## Si-site Sb at the commensurate WSi2(110)/TaN(0001) heterointerface, with tetragonal WSi2 and Ta-terminated TaN of WC type, most stable site, one solute atom per 0.71 nm², matched at 4:9 surface cells, rotated by 0.2°, TaN strained by 3.1% and 2.3%
r2SCAN results
remark: an idealized interface, with no sites tried inside the TaN
shortest Sb-Si distance from the solute: 2.64 Å
shortest Sb-W distance from the solute: 2.69 Å
shortest Sb-Ta distance from the solute: 2.73 Å
Bader charge of the Sb solute: -0.28 e
Voronoi volume of the Sb solute: 15.8 Å³